Computed values

Compound & Space group & System & Theory & QS(Au) [mm/s] & V$_{zz}$ at the Au nucleus [×10²¹ V/m²] & η of the EFG at Au \\
\hline
hexagonal Zr$_{4}$AuC$_{2}$Sb & P$\bar{6}$m2 & 197Au Mössbauer spectrum & r²SCAN & -3.26 & -30.8 & 0.00 \\